## GdMnCl6 (C2, No. 5)
DFT-HSE06 results
calculated least direct gap: 1.62 eV